Calculated properties

r2SCAN+rVV10 gives Cs2Ba25Ti2O28 (space group I4mm) (remark: the magnetic order is undecided) a net moment of 0.0 μB per atom.